Simulation summary

formula; system; theory; remark; result
a-SiO2 (4.1 OH/nm²); "reaction [C8H10O2Si]H* + RuO4 → [C8H10O2Si]ORuO2(OH)* at a full inhibitor layer of trimethoxy(phenyl)silane (bound by SiPh(OMe)3 + H* → SiC8H11O2* + CH4O; 2.1 per nm²), 1.45 nm² supercell, gas pressure 10 Pa"; transition-state theory on HSE06-D3(BJ)//r²SCAN+rVV10; "not checked against measurements; its electronic state is in doubt; one patch of a glass that a learned potential made; the slab has a lower form; with estimated vibrations"; "Arrhenius activation energy at 250 °C, relative to the adsorbed state 0.68 eV; base-10 logarithm of the unimolecular rate constant from the adsorbed state in s⁻¹ at 250 °C 4.8; log10 of the backward rate constant (s⁻¹) at 250 °C -12.0; log10 of the reaction probability at 250 °C -6.5"
bare Ru(0001); "reaction [C4H10O3P]H* + Hf(OtBu)4 → [C4H10O3P]Hf(OtBu)3* + tBuOH (Hf(OtBu)4 = tetrakis(tert-butoxo)hafnium) at a full inhibitor layer of butylphosphonic acid (bound by BuPO3H2 → PC4H10O3* + ½ H2; 5.7 per nm²), 1.57 nm² cell, gas at 10 Pa"; transition-state theory on rev-vdW-DF2//r²SCAN+rVV10; "not checked against measurements; from a constrained structure, not a true saddle; its electronic state is in doubt; the reference layer relaxed to a lower form; with estimated vibrations"; "Arrhenius activation energy at 250 °C, relative to the adsorbed state 5.27 eV; base-10 logarithm of the unimolecular rate constant from the adsorbed state in s⁻¹ at 250 °C -39.0; log10 of the reaction probability at 250 °C -53.5"
a-Si3N4 slab terminated by NH2 (4.3 nm⁻²) and NH (4.3 nm⁻²); "reaction N-H* + HfCpCl3 → N-Hf(C5H5)Cl2* + HCl (HfCpCl3 = trichloro(cyclopentadienyl)hafnium) at a full inhibitor layer of acetylacetone (enol) (bound by Hacac + NH2* → C5H7O2* + NH3; 3.4 per nm²), less one molecule per cell,, 1.16 nm² supercell, gas pressure 10 Pa"; transition-state theory on ωB97M-V//r²SCAN+rVV10; "not checked against measurements; from a constrained structure, not a true saddle; its edge-sharing tetrahedra may be unusually reactive; one patch of a glass that a learned potential made; the slab has a lower form; with estimated vibrations"; "Arrhenius activation energy at 250 °C, relative to the adsorbed state 2.13 eV; base-10 logarithm of the unimolecular rate constant from the adsorbed state in s⁻¹ at 250 °C -7.4; log10 of the reaction probability at 250 °C -18.1"
amorphous Al2O3 with 7.2 OH per nm²; "reaction [C4H9O3P]H* + Ru(EtCp)2 → [C4H9O3P]Ru(EtCp)* + EtCpH (Ru(EtCp)2 = bis(ethylcyclopentadienyl)ruthenium) at a full inhibitor layer of butylphosphonic acid (bound by BuPO3H2 + OH* → PC4H10O3* + H2O; 5.4 per nm²), 1.11 nm² cell, gas at 10 Pa"; transition-state theory on ωB97M-V//r²SCAN+rVV10; "not checked against measurements; an unconfirmed saddle; one patch of a glass that a learned potential made; the reference layer relaxed to a lower form; the slab has a lower form; with estimated vibrations"; "Arrhenius activation energy at 250 °C, relative to the adsorbed state 3.79 eV; base-10 logarithm of the unimolecular rate constant from the adsorbed state in s⁻¹ at 250 °C -24.6; log10 of the backward rate constant (s⁻¹) at 250 °C 6.2; log10 of the reaction probability at 250 °C -35.7"